When NH2 adsorbed on bare rutile-phase SnO2(110) (coverage 0.78 per nm², intact) is calculated with r²SCAN+rVV10, the shortest N(adsorbate)-Sn(surface) bond length is 2.19 angstrom, the min. d(H···O), H-bond with the adsorbed molecule's N-H as the donor is 1.92 angstrom and the largest change in nitrogen-hydrogen bond length on adsorption is 0.015 angstrom.